Compound & Symmetry & Functional & Cell volume per atom [Å^3/atom] \\
\hline
Hg5Se2Te3 & R3m & Stillinger-Weber (force field) & 31.4 \\
SnPbSi6 & R3m & MACE-MPA-0 (machine-learned potential) & 24.3 \\